Computed values

compound & space group & case & functional & result & lab value \\
\hline
orthorhombic copper(II) selenide (100) surface & - & - & r2SCAN & E_surf 0.3 J/m^2 & - \\
NaTaWO₆ & C2/c, no. 15 & - & HSE06 & magnetic moment 0.0 μB/atom & - \\
KMg₂Al₂SbTe₄ & C2, no. 5 & - & r²SCAN+rVV10 & calculated density 3.80 g/cm3; formation energy ΔEcp relative to the most competing phases 117 meV atom⁻¹; cohesive energy per atom 3.21 eV per atom & - \\
calciotantite (CaTa₄O₁₁) & - & - & r2SCAN & stabilisation energy of the self-trapped hole relative to the delocalised hole 0.75 eV; depth of the hole polaron level 2.11 eV & - \\
NdCo₂Al & Pmma, no. 51 & - & r2SCAN & mean atomic volume 18 A^3/atom & - \\
HfV₄O₁₂ & R-3, no. 148 & - & HSE06 & formation energy from the elements -2.6 eV per atom & - \\
Zr5Pd6Sn9 & Pnna & (001) surface & r2SCAN & *CO adsorption energy ΔE from r2SCAN -0.07 eV & - \\
Nb₄MoO₁₃ & P1, no. 1 & - & r2SCAN & compression modulus 155 GPa & - \\
LaSbS₃ & Pnma, no. 62 & - & r2SCAN & formation energy from the elements -1.4 eV per atom & - \\
CoNi₈Cu₆ & P-3m1, no. 164 & - & r2SCAN & modulus of rigidity (G) 85 GPa; Young's modulus 222 GPa & - \\
AlB2-type manganese diboride (11-23) surface & P6/mmm, no. 191 & - & r2SCAN & work function Φ 4.7 eV & MnB2 (P6/mmm): work function 4.14 eV (thermionic constant term, thermionic emission) \\
KBa₇Bi₃Se₃ & R3, no. 146 & - & DD-r²SCANH with spin-orbit coupling & difference between the lowest direct and fundamental band gaps (E_dir − Eg) in DD-r2SCANH 0.00 eV & - \\